{"formula": "freestanding (011)-oriented HfO₂ thin film 8 cation layers thick, cut from the ferroelectric orthorhombic Pca2_1 phase", "case": "polar axis c, with 3 × (O replaced by NH) on each face per 37 Å² cell", "xc": "r2SCAN+rVV10", "remark": "not checked against measurements", "mean bond length of N bound to 4 cations (inside the film) [Å]": 2.14, "mean Bader charge of N bound to 4 cations (inside the film) [e]": -1.69}
{"formula": "free-standing ZrO₂ slab (parent phase: monoclinic P21/c, orientation: (111), cation layers: 5)", "case": "with 1 × (3 O replaced by 2 N) on each face per 49 Å² cell", "xc": "r2SCAN+rVV10", "remark": "not checked against measurements", "mean bond distance from surface N to its 4 nearest-neighbor cations [angstrom]": 2.12, "mean QTAIM charge of surface N with 4 nearest-neighbour cations [e]": -1.67, "mean bond distance from surface O to its 2 nearest-neighbor cations [angstrom]": 2.04, "mean QTAIM charge of surface O with 2 nearest-neighbour cations [e]": -1.32, "mean bond distance from surface O to its 3 nearest-neighbor cations [angstrom]": 2.18, "mean QTAIM charge of surface O with 3 nearest-neighbour cations [e]": -1.34}